{"formula": "tetragonal HfNi₆Sn intermetallic", "sg": "No. 123", "case": "Cd incorporated on the Sn sublattice (CdSn), 1 in every 4 substituted", "xc": "DFT-PBEsol", "remark": "doubtful: the average over energy may be far from the value at the Fermi level itself, and can even change the other way", "DOS within ~0.4 eV of EF [states/eV per atom]": 0.733}
{"formula": "HfTiAs", "sg": "I4/mmm", "xc": "SCAN+rVV10", "DOS within ~0.4 eV of EF [states/eV per atom]": 0.505}
{"formula": "hexagonal Ru₇Ni₃ intermetallic", "sg": "No. 187", "case": "Pt incorporated on the Ru sublattice (PtRu) (site 4 of 4), 4.76% Pt doping", "xc": "DFT-r2SCAN", "DOS within ~0.4 eV of EF [states/eV per atom]": 1.018, "spin polarisation in the vicinity of the Fermi level [%]": -29.96, "net magnetic moment of the simulation cell (spin only) [μB]": 6.687, "largest atomic spin magnetic moment [μB]": 0.818}
{"formula": "hexagonal Hf₅Al intermetallic", "sg": "No. 189", "xc": "rMS-RPBEl", "DOS within ~0.4 eV of EF [states/eV per atom]": 0.762}
{"formula": "Ba3LaO4", "sg": "Pmn21", "xc": "DFT-r2SCAN", "DOS within ~0.4 eV of EF [states/eV per atom]": 0.439}
{"formula": "orthorhombic Ti₂WCo intermetallic", "sg": "No. 65", "xc": "DFT (LDA)", "DOS within ~0.4 eV of EF [states/eV per atom]": 0.933, "largest atomic spin magnetic moment [μB]": 0.000}
{"formula": "monoclinic SrAg₄In₈ intermetallic", "sg": "No. 12", "xc": "DFT-HSE06", "DOS within ~0.4 eV of EF [states/eV per atom]": 0.283}
{"formula": "tetragonal Sc₄AsSe₄", "sg": "No. 87", "xc": "DFT-PBEsol", "DOS within ~0.4 eV of EF [states/eV per atom]": 0.300, "GH [GPa]": 46.12, "E_VRH [GPa]": 112.9, "elastic stiffness coefficient c11 [GPa]": 146.2, "elastic stiffness coefficient c12 [GPa]": 24.14, "elastic stiffness coefficient c13 [GPa]": 25.05}